| Crystal | Symmetry | Theory | Result |
|---|---|---|---|
| Sb2Te3 | C2/m | r2SCAN+rVV10 | energy above hull 41 meV/atom |
| Ti2AuZn2 | #127 | r2SCAN meta-GGA | field gradient Vzz (Au) 21.9 ×10²¹ V/m²; field gradient's asymmetry (Au) 0.00 |
| Nb2Br8Cl | #2 | HSE06 hybrid DFT | computed least direct gap 0.71 eV |
| Fe3Co3Ni2 | Immm | r2SCAN+SOC | magnetic anisotropy constant 0.088 MJ/m³; magnetic anisotropy energy 0.0061 meV per magnetic atom; magnetic anisotropy field 0.11 T; magnetic hardness parameter 0.16; bound on the energy product 166 kJ/m³ |
| SrWMnP2 | #119 | r2SCAN+SOC | magnetic anisotropy constant 3.18 MJ/m³; magnetic anisotropy energy 1.9 meV per magnetic atom; magnetic anisotropy field 21 T; magnetic hardness parameter 5.36; bound on the energy product 28 kJ/m³ |
| SrFe2In3 | Cmcm | r2SCAN meta-GGA | field gradient Vzz (Sr) -3.74 ×10²¹ V/m²; field gradient's asymmetry (Sr) 0.09; quadrupole coupling size (Sr) 27.6 MHz; highest NQR line (Sr) 4.60 MHz; field gradient Vzz (Fe) -5.38 ×10²¹ V/m²; field gradient's asymmetry (Fe) 0.72 |
| KHg2AuBr8 | #2 | r2SCAN+rVV10 | field gradient Vzz (Hg) -53.1 ×10²¹ V/m²; field gradient's asymmetry (Hg) 0.11 |
| MgRhPd6 | #123 | r2SCAN+SOC | magnetic anisotropy constant 0.95 MJ/m³; magnetic anisotropy energy 0.71 meV per magnetic atom; magnetic anisotropy field 8.7 T; magnetic hardness parameter 4.00; bound on the energy product 15 kJ/m³ |